Simulation summary

crystal	case	functional	remark	result
pristine TiN(100)	reaction RuO4 → RuO3* + O* at a full inhibitor layer of butyltrihydroxysilane (bound by Si(nBu)(OH)3 → SiC4H11O3* + ½ H2; 5.6 per nm²), 1.78 nm² cell, gas at 10 Pa	transition-state theory on r2SCAN+rVV10	not checked against measurements; from a constrained structure, not a true saddle; the final products' energy is unknown; with estimated vibrations	base-10 logarithm of the per-site net rate in s⁻¹ at 150 °C, assuming no competing reactions -29.1; base-10 logarithm of the per-site net rate in s⁻¹ at 250 °C, assuming no competing reactions -23.7; base-10 logarithm of the per-site net rate in s⁻¹ at 350 °C, assuming no competing reactions -19.9
SiOCH, modeled as methylated amorphous SiO2 with 2.8 Si-CH3 and 1.4 OH per nm²	bis(ethylcyclopentadienyl)ruthenium adsorbed on a full inhibitor layer of (3-aminopropyl)triethoxysilane (bound by APTES + H* → SiC7H18NO2* + C2H6O; 0.7 per nm²), 1.45 nm² cell	transition-state theory on ωB97M-V//r2SCAN+rVV10	not checked against measurements; one patch of a glass that a learned potential made; the slab may have a lower form; with estimated vibrations	Arrhenius E_a for molecular desorption at 250 °C 0.83 eV; log10(k_des/s⁻¹) for molecular desorption at 150 °C 8.4; log10(k_des/s⁻¹) for molecular desorption at 250 °C 10.3; log10(k_des/s⁻¹) for molecular desorption at 350 °C 11.5
hydroxylated monoclinic ZrO2(-111), with 4.5 bridging OH per nm², carrying the product of O-H* + Ru(cymene)(chd) → O-Ru(cymene)(chd·H)*	reaction Ru(cymene)(chd·H)* + H2 → RuH(cymene)* + chd·H2, 1.33 nm² cell	ωB97M-V//r2SCAN+rVV10	not checked against measurements	final-state energy with products adsorbed, relative to reactants at infinite separation 0.24 eV; energy of the separated products relative to the separated reactants 1.33 eV; E_des of the gaseous product 1.09 eV
amorphous HfO2 with 6.7×10¹⁴ OH/cm²	reaction [C6H5N]H* + ZnEt2 → [C6H5N]ZnEt* + C2H6 (ZnEt2 = diethylzinc) at a full inhibitor layer of aniline (bound by aniline + OH* → C6H6N* + H2O; 4.2 per nm²), 1.19 nm² cell	r2SCAN+rVV10	one patch of a glass that a learned potential made	Bader net atomic charge of the reacting N at the saddle point -1.42 e; Bader net atomic charge of the reacting H at the saddle point 0.32 e; Bader net atomic charge of the reacting Zn at the saddle point 0.93 e; Bader net atomic charge of the reacting C at the saddle point -0.40 e
Mo(110)-(2×1)-O (0.5 ML, threefold hollow sites)	reaction MoO2Cl2 → MoO2Cl* + Cl* at a full inhibitor layer of aniline (bound by aniline → C6H6N* + ½ H2; 3.9 per nm²), 1.82 nm² cell	rev-vdW-DF2//r2SCAN+rVV10	not checked against measurements; the inhibitors move aside, over an unknown barrier; the top may be a constrained point on the way into the layer	TS energy relative to separated reactants 0.36 eV; ΔE_TS = E_TS(with inhibitor) − E_TS(without inhibitor), best site on each surface 2.06 eV
clean W(110)	HfCl4 adsorbed on a full inhibitor layer of benzenethiol (bound by PhSH → C6H5S* + ½ H2; 2.0 per nm²), 1.48 nm² cell	r2SCAN+rVV10	not checked against measurements	E_ads of the molecule (negative = bound) -0.83 eV
amorphous WO3, OH coverage 4.1 nm⁻² (native WOx model)	reaction MoCl5 → MoCl4* + Cl* at a full inhibitor layer of butylphosphonic acid (bound by BuPO3H2 + OH* → PC4H10O3* + H2O; 1.4 per nm²), 1.46 nm² cell	r2SCAN+rVV10	not checked against measurements; from a constrained structure, not a true saddle; one patch of a glass that a learned potential made; the top may be a constrained point on the way into the layer	TS energy relative to separated reactants -0.33 eV; ΔE_TS = E_TS(with inhibitor) − E_TS(without inhibitor), best site on each surface 0.40 eV
NH2/H-terminated Si(100)-(2×1) (one of each per dimer, all NH2 on the same side of the dimer row)	reaction N-H* + MoO2Cl2 → N-MoOCl2(OH)* at a full inhibitor layer of butanethiol (bound by BuSH + NH2* → C4H9S* + NH3; 3.4 per nm²), less one molecule per cell,, 1.18 nm² cell, gas at 10 Pa	transition-state theory on rev-vdW-DF2//r2SCAN+rVV10	not checked against measurements; the product can fall back, so it assumes a further step that takes 1 s; with estimated vibrations	base-10 logarithm of the per-site net rate in s⁻¹ at 250 °C, assuming no competing reactions -10.9; base-10 logarithm of the per-site net rate in s⁻¹ at 400 °C, assuming no competing reactions -11.7; base-10 logarithm of the per-site net rate in s⁻¹ at 550 °C, assuming no competing reactions -12.2
bare Ir(111)	reaction Ru(tmm)(CO)3 → C7H5O3Ru* + H* (by C-H scission; Ru(tmm)(CO)3 = tricarbonyl(trimethylenemethane)ruthenium) at a full inhibitor layer of aniline (bound by aniline → aniline*; 1.3 per nm²), less one molecule per cell,, 1.59 nm² cell	rev-vdW-DF2//r2SCAN+rVV10	not checked against measurements	TS energy relative to separated reactants -2.71 eV; E_a from the adsorbed state 0.08 eV; ΔE_TS = E_TS(with inhibitor) − E_TS(without inhibitor), best site on each surface -0.42 eV; final-state energy with products adsorbed, relative to reactants at infinite separation -3.20 eV
β-Si3N4(0001) with 6.0 Cl and 6.0 NH per nm²	reaction N-H* + RuCp2 → N-Ru(C5H5)* + CpH (RuCp2 = bis(cyclopentadienyl)ruthenium), 1.50 nm² cell	ωB97M-V//r2SCAN+rVV10	r2SCAN+rVV10 missed its lab check on barriers; a higher saddle may lie on the way	E_a from the adsorbed state 5.27 eV; TS energy relative to separated reactants 4.75 eV
disordered RuO2 layer on Ru(0001), with 3.8 OH per nm² (a model of ruthenium's native oxide)	reaction O-H* + RuCp2 → O-Ru(C5H5)* + CpH (RuCp2 = bis(cyclopentadienyl)ruthenium), 1.57 nm² cell	RPBE//r2SCAN+rVV10	r2SCAN+rVV10 missed its lab check on barriers; its electronic state is in doubt; one patch of a glass that a learned potential made	E_a from the adsorbed state 1.93 eV; TS energy relative to separated reactants 2.34 eV
clean Co(0001)	reaction Si(nPr)(OMe)3 → C6H15O3Si* + H* (by C-H scission; Si(nPr)(OMe)3 = trimethoxy(propyl)silane), 1.47 nm² cell	r2SCAN+rVV10	-	Bader net atomic charge of the reacting Co at the saddle point 0.08 e; Bader net atomic charge of the reacting C at the saddle point -0.98 e; Bader net atomic charge of the reacting H at the saddle point -0.15 e